Simulation summary

With r2SCAN meta-GGA, we obtain for Ag$_5$Cu (space group No. 38) a formation energy from the elements of 0.07 eV atom⁻¹.
Calculations on CaPdPtAu$_4$ (space group No. 119) with DFT-LDA (remark: doubtful: it includes the strain energy of another functional's geometry) yield a formation energy from the elements of -0.38 eV atom⁻¹.
Calculations on Mg$_4$HfZr$_3$Cu$_3$AgIn$_4$ (space group No. 160) with BEEF-vdW (remark: doubtful: it includes the strain energy of another functional's geometry) yield a formation energy from the elements of -0.06 eV atom⁻¹.
With r2SCAN meta-GGA, we obtain for Ga$_4$Al$_4$As$_6$BiSb (space group No. 6) a formation energy from the elements of -0.39 eV atom⁻¹.